First-principles data

scalar-relativistic r2SCAN predicts that an isolated neutral Li–V atom pair (lowest electronic state found, spin-unrestricted) has a net number of unpaired spins (0.07 Å apart) of 4, a net number of unpaired spins (0.1 Å apart) of 4, a net number of unpaired spins (0.125 Å apart) of 2, a net number of unpaired spins (0.15 Å apart) of 2, a net number of unpaired spins (0.2 Å apart) of 2 and a net number of unpaired spins (0.25 Å apart) of 2.
DFT-HSE06 gives an O vacancy with added Cl near the interface of amorphous SiO2 on amorphous InGaZnO4 (0.7 Å into the amorphous InGaZnO4 from interface 2) (remark: one site in one model; a lower structure may be missing; not checked against measurements) a binding energy (positive if bound) relative to a free Cl atom (Fermi level at the VBM of amorphous InGaZnO4) of -0.34 eV, a binding energy (positive if bound) relative to a free Cl atom (Fermi level at mid-gap of amorphous InGaZnO4) of 0.97 eV and a binding energy (positive if bound) relative to a free Cl atom (Fermi level at the CBM of amorphous InGaZnO4) of 2.28 eV.
B2GP-PLYP-D3(BJ)//ωB97X-D3(BJ) gives gaseous Co(C2H4)2⁻ (triplet, anion of: bis(ethylene)cobalt) (remark: the singlet is spin-contaminated, so the true gap is probably about twice this; spin-contaminated) an electronic energy of the singlet relative to the triplet of 0.01 eV.
a collision-limit estimate on PBE0-D3(BJ) predicts that the gas-phase reaction HfCp(OiPr)3 → HfCp(OiPr)2 + OiPr (remark: not checked against measurements) has a log10 of an upper bound on the high-pressure rate constant in s⁻¹ (200 °C) of -29.7, a log10 of an upper bound on the high-pressure rate constant in s⁻¹ (300 °C) of -20.9 and a log10 of an upper bound on the high-pressure rate constant in s⁻¹ (400 °C) of -14.7.
scalar-relativistic ωB97M-V gives an isolated neutral Cl–Zr atom pair (lowest electronic state found, relative to the separate atoms) (remark: not checked against measurements) an interaction energy (0.25 Å apart) of 7472.1 eV, an interaction energy (0.3 Å apart) of 4896.4 eV, an interaction energy (0.35 Å apart) of 3406.0 eV, an interaction energy (0.4 Å apart) of 2440.6 eV, an interaction energy (0.45 Å apart) of 1737.6 eV and an interaction energy (0.5 Å apart) of 1265.7 eV.
DFT (LDA) predicts that Hf$_{0.5}$Zr$_{0.5}$O$_2$ + 6.25 at.% Sc (cation basis), orthorhombic Pbca, antipolar, with 1.56% of O sites empty to balance the dopant charge (clamped to the polar phase's (001) plane at +1% biaxial strain, in its own lowest orientation, one quasi-random Hf15Zr15Sc2O63 cell) (remark: not checked against measurements) has a shortest edge of the pseudocubic cell of 4.936 Å, a middle edge of the pseudocubic cell of 5.046 Å and a longest edge of the pseudocubic cell of 5.239 Å.
HSE06 on r2SCAN geometries predicts that an In atom (neighbours O at 2.04, 2.10, 2.13 and 2.25 Å; nearest metal Ga at 3.07 Å; 2.04 Å from the defect) at an O vacancy (charge +1; the missing O was bonded to 2 In, 1 Ga and 1 Zn; nearest metals In at 2.0 Å, In at 2.0 Å, Ga at 2.2 Å, Zn at 2.5 Å and Zn at 3.6 Å) in amorphous multicomponent oxide with In, Ga and Zn cations in a mole ratio of 1:3:2 (remark: a learned potential made the glass; this form is never the stable one in HSE06) has a net s spin on the atom (in its PAW sphere) of 0.038 electrons, a net p spin on the atom (in its PAW sphere) of 0.026 electrons and a net d spin on the atom (in its PAW sphere) of 0.006 electrons.
DFT-r2SCAN predicts that a Fe interstitial defect in beta-trisilicon tetranitride (P6$_3$/m) (net spin 2 μB at charge -2 and 1 μB at charge -3) (remark: the same atoms are lower as another defect; may be a broken-symmetry spin state; such values missed their lab check) has a relaxation energy (charge -2, from the geometry of charge -3) of 1.00 eV, a Huang Rhys factor (charge -2, from the geometry of charge -3) of 25, an effective phonon energy (charge -2, along the -2/-3 configuration coordinate) of 34 meV, a relaxation energy (charge -3, from the geometry of charge -2) of 0.90 eV, a Huang Rhys factor (charge -3, from the geometry of charge -2) of 20 and an effective phonon energy (charge -3, along the -2/-3 configuration coordinate) of 37 meV.
harmonic transition-state theory on RPBE//rev-vdW-DF2 predicts that SiCl2CH3* → SiClCH3* + Cl* on the Si-terminated CoSi2(111) surface has a log10 of the forward rate constant in s⁻¹ (200 °C) of 9.9, a log10 of the forward rate constant in s⁻¹ (300 °C) of 10.4, a log10 of the forward rate constant in s⁻¹ (400 °C) of 10.7 and a log10 of the backward rate constant in s⁻¹ (300 °C, per site at unit coverages) of 10.6.
DD-RSH-CAM gives Si-site Nb in 3C-carborundum (remark: a further charge may be stable) a highest stable charge of 1 e and a lowest stable charge of 0.00 e.
PBE0-D3(BJ)//ωB97X-D3(BJ) predicts that gaseous SO (name: sulfur monoxide) (remark: the singlet is spin-contaminated, so the true gap is probably about twice this) has an electronic energy of the singlet relative to the triplet of 0.31 eV.
HSE06-D3//r2SCAN+rVV10 gives AlCl3 on dehydrated amorphous SiO2 with strained, exposed Si and 1.4 free OH/nm² (coverage 0.69 per nm², reacted: split into AlCl2 (on O) and Cl (on Si), 1 Al-Cl bond opened) (remark: the same calculation in r2SCAN+rVV10 missed its lab check; one small patch, and a learned potential made the glass; counts from the monomer, though the vapour can be largely dimers; the surface is metastable, as it has a lower form; other products may be lower) a reactive adsorption energy from the gas (negative if exothermic) of -3.06 eV.
optB88-vdW//rev-vdW-DF2 gives the reaction CH$_2$C(CH)CCH* → CH$_2$C(C)CCH* + H* on Ru/Si-terminated CsCl-type RuSi(110) (remark: not checked against measurements) a reaction energy (each species adsorbed separately) of 0.71 eV.
binary-encounter-Bethe (BEB) theory on Hartree-Fock orbitals with an ωB97M-V threshold gives gaseous ZnEtF (name: ethylfluorozinc) (remark: not checked against measurements) an electron-impact ionization rate coefficient (Maxwellian electrons, kT = 2 eV) of 1.1e-16 m³/s, an electron-impact ionization rate coefficient (Maxwellian electrons, kT = 3 eV) of 1.1e-15 m³/s, an electron-impact ionization rate coefficient (Maxwellian electrons, kT = 5 eV) of 8.5e-15 m³/s and an electron-impact ionization rate coefficient (Maxwellian electrons, kT = 10 eV) of 5.1e-14 m³/s.
r2SCAN+rVV10//rev-vdW-DF2 predicts that (CH$_3$)$_3$CNH/TaSi$_2$(10$\bar{1}$2) (Si-terminated) (remark: the same calculation in rev-vdW-DF2 missed its lab check) has a formation energy (against CH4(g), NH3(g) and H2(g)) of 1.33 eV.
rev-vdW-DF2 predicts that the decomposition of chemisorbed or physisorbed CH$_3$C to surface-bound CH$_2$C and H on Al/Ni-terminated NiAl(110) (remark: not checked against measurements) has a reaction energy (each species adsorbed separately) of 0.25 eV.
RPBE//rev-vdW-DF2 predicts that Mo(110): cyclo[C(CH$_3$)CH$_2$CH$_2$CH$_2$CHCH]* → cyclo[C(CH$_3$)CH$_2$CH$_2$CHCHCH]* + H* (remark: not checked against measurements) has a reaction energy (each species adsorbed separately) of -0.50 eV.
PW6B95-D3(BJ)//ωB97X-D3(BJ) gives the reactant complex of the gas-phase abstraction MoH2Cp2 + Cl → MoHCp2 + HCl (doublet) (remark: not checked against measurements) an enthalpy at 298 K relative to the separated reactants of -158.6 kJ/mol.
scalar-relativistic r2SCAN gives an isolated neutral V–In atom pair (lowest electronic state found, spin-unrestricted) a net number of unpaired spins (0.6 Å apart) of 2, a net number of unpaired spins (0.7 Å apart) of 2, a net number of unpaired spins (0.8 Å apart) of 2, a net number of unpaired spins (0.9 Å apart) of 2, a net number of unpaired spins (1 Å apart) of 2 and a net number of unpaired spins (1.1 Å apart) of 4.
a mean-field microkinetic model on rev-vdW-DF2 (worse than guessing on published processes) predicts that thermal ALD of TiAl on Al-terminated γ-TiAl(110) from Ti(N(CH3)2)3Cp, then Al(N(CH3)2)3, then H2 (doses: 10 Pa for 2 s then 100 Pa for 10 s then 100 Pa for 10 s, with 5 s purges) (remark: this model missed its lab check; the model has no sink for the precursor's carbon, so any that stays limits growth; saturation is unsure, as dense layers rebuild the surface; no growth of TiAl, with solid TiC favoured; that may be false, as this functional puts deposition too far uphill) has a net Al growth per cycle (100 °C) of 0.00 atoms/nm², a net Ti growth per cycle (100 °C) of 0.00 atoms/nm², a net Al growth per cycle (200 °C) of 0.00 atoms/nm² and a net Ti growth per cycle (200 °C) of 0.00 atoms/nm².
scalar-relativistic LDA gives an isolated neutral Pd–Te atom pair (lowest electronic state found, spin-unrestricted) (remark: unlike r2SCAN's) a net number of unpaired spins (0.5 Å apart) of 2.
DFT-HSE06 predicts that the Σ29 (423)[11-2] symmetric tilt grain boundary in diamond-cubic Ge (remark: not checked against measurements; a lower structure may exist; may depend on the cell's size) has a grain boundary energy of 0.692 J/m².
PBEsol on r2SCAN+rVV10 geometries gives a shorted capacitor of tetragonal (P4mm) BaTiO3 (001) between SrO-ended SrRuO3(001) electrodes (13 cation planes thick, ending in TiO2, cubic perovskite SrRuO3 strained to fit the film, abrupt single-domain model) (remark: the same calculation in r2SCAN+rVV10 missed its lab check; a band edge may be pinned at the Fermi level; includes any change in the interface's bonding) a change in the electron barrier on polarization switching (pointing away from the electrode minus toward it) of 0.49 eV.
DFT-r2SCAN predicts that an O atom (neighbours Zn at 1.99 Å (which has 4 O), In at 2.06 Å (4 O), In at 2.18 Å (5 O), In at 2.44 Å (5 O); 2.7 Å from the defect) at an O vacancy (charge 0; the missing O was bonded to 2 In and 1 Zn; nearest metals Zn at 1.6 Å, In at 1.9 Å, In at 2.3 Å, Zn at 2.7 Å and Zn at 3.1 Å) in amorphous In-Zn oxide (In:Zn = 1:3) (remark: such values missed their lab check; a learned potential made the glass; it may ionize in a larger cell) has a quadrupole coupling C_Q of ¹⁷O of -1.83 MHz and a field-gradient asymmetry η of 0.47.
scalar-relativistic r2SCAN predicts that an isolated neutral Kr–Ag atom pair (lowest electronic state found) has a highest occupied orbital energy (1.3 Å apart) of -3.42 eV, a highest occupied orbital energy (1.4 Å apart) of -3.50 eV, a highest occupied orbital energy (1.5 Å apart) of -3.56 eV, a highest occupied orbital energy (1.6 Å apart) of -3.60 eV, a highest occupied orbital energy (1.8 Å apart) of -3.68 eV and a highest occupied orbital energy (2 Å apart) of -3.79 eV.
DFT-r2SCAN gives 4H-SiC (P63mc) doped with 7.6×10²⁰ cm⁻³ As (1.56% of the Si sublattice) (periodic array of neutral dopants, site beside 4 C (quasi-cubic), at the undoped r2SCAN lattice, site symmetry 3m, no spin-orbit coupling) (remark: the same calculation in HSE06 missed its lab check; another form is close in energy, and other methods may prefer it) an optical effective mass (undoped host with as many electrons in rigid bands) of 0.420 m_e and a unscreened plasma energy (undoped host with as many electrons in rigid bands) of 1.57 eV.
RPBE//rev-vdW-DF2 predicts that SiH$_3$SiH$_2$SiH$_2$_ad on the Si-terminated (112) facet of tetragonal MoSi$_2$ in the presence of 16.9 preadsorbed silicon atoms per nm² (1.24 nm² cell) (remark: the same calculation in rev-vdW-DF2 missed its lab check on clean surfaces; the surface itself rearranges; the layer rearranges into a lower form than its reference; the layer has a lower arrangement that the search missed) has a formation energy (against SiH4(g) and H2(g)) of -0.05 eV and a change in adsorption energy from the clean surface (positive if weaker) of 0.14 eV.
one-shot HSE06 on r2SCAN+rVV10 orbitals and geometries gives an isolated slab with 3 metal-atom layers built from bulk P21/c HfO$_2$ in the (111) orientation (with 4 H2O taken up on each face per 49 Å² cell) (remark: not checked against measurements; sensitive to the arrangement of H; the k-mesh can miss a band edge) an electron affinity (from the bulk band edge, mean of both faces) of 1.27 eV.
binary-encounter-Bethe (BEB) theory on Hartree-Fock orbitals with an ωB97M-V threshold predicts that gaseous Sb(vinyl)2 (name: divinylantimony) (remark: not checked against measurements) has a total electron-impact ionization cross section at 8 eV of 0.175 Å², a total electron-impact ionization cross section at 10 eV of 0.668 Å², a total electron-impact ionization cross section at 12 eV of 1.71 Å², a total electron-impact ionization cross section at 15 eV of 3.65 Å², a total electron-impact ionization cross section at 20 eV of 6.73 Å² and a total electron-impact ionization cross section at 30 eV of 11.0 Å².
ωB97X-D3(BJ) gives gaseous Ta(iPr)F4⁻ (doublet, anion of: tetrafluoro(isopropyl)tantalum) a Hirshfeld charge on the Ta atom of 0.58 e, a Hirshfeld charge on the isopropyl ligand of -0.32 e, a least positive Hirshfeld charge on one F atom of -0.32 e, a most positive Hirshfeld charge on one F atom of -0.31 e, a Hirshfeld spin population on the Ta atom of 0.81 and a Hirshfeld spin population on the isopropyl ligand of 0.07.
DLPNO-CCSD(T)/CBS//B3LYP-D4 plus ωB97M-V/SMD solvation predicts that the hydrolytic cleavage of the Si-Si bond of SiH(SiH$_3$)(OH)-SiH$_3$ in liquid water (cluster model for Si) (3 further explicit waters, in pure water, an alternative to the lowest path found, direct path with no adduct) (remark: this method missed its lab check) has a Gibbs energy barrier at 25 °C (largest rise from the reactants or any minimum reached first) of 118.4 kJ/mol.
DFT (LDA) predicts that the P21/c monoclinic phase of HfO$_2$ with Ti dopants occupying 6.25% of cation sites (clamped to the polar phase's (111) plane at +2% biaxial strain, in its own lowest orientation, one quasi-random Hf30Ti2O64 cell) (remark: not checked against measurements) has a mean static permittivity (at fixed strain) of 19.7, a static permittivity normal to the film (at fixed strain, with its long axis at about 55° to the film's normal, its twofold axis at about 55° to the film's normal and the normal within its obtuse angle) of 20.6, a mean optical permittivity of 5.30, a lowest principal static permittivity (at fixed strain) of 15.9, a middle principal static permittivity (at fixed strain) of 21.2 and a highest principal static permittivity (at fixed strain) of 22.0.